With r²SCAN, we obtain for a sheet of MnSn2O2Cl2 (C2/m) (1 layer) (remark: not the ground state; doubtful: it includes the strain energy of another functional's geometry) a ΔH<sub>f</sub> of -1.49 eV/atom.
With LDA, we obtain for tetragonal InBa<sub>2</sub>O<sub>4</sub> (I4/mmm) a ΔH<sub>f</sub> of -2.48 eV/atom.
Calculations on monoclinic Zn<sub>2</sub>Mg<sub>2</sub>HgSeTe<sub>4</sub> (Cm) with MS-B86bl (remark: doubtful: it includes the strain energy of another functional's geometry) yield a ΔH<sub>f</sub> of -0.60 eV/atom.
With WC, we obtain for tetragonal HgCd<sub>2</sub>BeTe<sub>4</sub> (I-42m) (remark: doubtful: it includes the strain energy of another functional's geometry) a ΔH<sub>f</sub> of -0.29 eV/atom.
With r²SCAN, we obtain for Ag3Zn4Al4 (P-1) a ΔH<sub>f</sub> of 0.02 eV/atom.
Calculations on hexagonal TaVGe (P-62m) with MACE-MPA-0 (machine-learned potential) yield a ΔH<sub>f</sub> of -0.37 eV/atom.
With SCAN, we obtain for ZnN2O6 (Pa-3) (remark: doubtful: it includes the strain energy of another functional's geometry) a ΔH<sub>f</sub> of -0.58 eV/atom. Measurements on it find a formation enthalpy of -483.7 kJ/mol (298 K).
With OFR2, we obtain for cubic AlCoRh<sub>2</sub> (Fm-3m) (remark: doubtful: it includes the strain energy of another functional's geometry) a ΔH<sub>f</sub> of -0.46 eV/atom.